Calculated properties

Al₂BaSe₂S₂(011) surface (No. 66) was studied in r²SCAN+rVV10, where its ionization potential equals 6.30 eV. YNa₅O₄(011) surface (No. 71) was studied in r2SCAN, where its ionization potential equals 2.18 eV. CaFe2O4-type Co₂CaO₄(100) surface (no spin) was studied in r²SCAN+U, where its ionization potential equals 2.31 eV. Tl₂P₂S₆(110) surface (No. 71) was studied in r²SCAN+rVV10, where its ionization potential equals 5.93 eV. Within r2SCAN, HgAg₂SiSe₃S(010) surface (No. 31) is found to have an ionization potential of 5.40 eV. The (0001) surface of HgIn2Te2 (R-3m) was studied in r²SCAN+rVV10, where its ionization potential equals 5.56 eV. The (110) surface of CsGaS3 (P21/c) was studied in r2SCAN, where its ionization potential equals 4.65 eV. Within r²SCAN+rVV10, antifluorite lithium telluride(111) surface (No. 225) is found to have an ionization potential of 4.72 eV. The (100) surface of IO3 (P-1) was studied in r²SCAN+D4, where its ionization potential equals 8.31 eV. Within r²SCAN+rVV10, Sb₄O₅Br₂(100) surface (No. 14) is found to have an ionization potential of 6.83 eV. Within r2SCAN, the (010) facet of Ca₃Si₂O₇ (tricalcium disilicate) (No. 14) is found to have an ionization potential of 5.08 eV. Within r2SCAN, InMgF₅(010) surface (No. 15) is found to have an ionization potential of 9.12 eV. Within r²SCAN+rVV10, the (110) surface of zinc-blende GaN (F-43m) is found to have an ionization potential of 5.97 eV. Experimentally, GaN (P63mc) has an ionisation energy of 7.5 eV (p-type; sum of electron affinity and band gap). Within PBEsol, the (111) facet of La₂ZnTiO₆ (lanthanum zinc titanate) (No. 14) is found to have an ionization potential of 5.92 eV. Within r²SCAN+rVV10, 1T-platinum diselenide(0001) surface is found to have an ionization potential of 5.15 eV. Within r2SCAN, Li₂KP(001) surface (No. 59) is found to have an ionization potential of 1.90 eV.